Q: What does r2SCAN+rVV10 give for C28H24N2O4Te4 in P-1?
A: The electron effective mass is 0.82 m_0.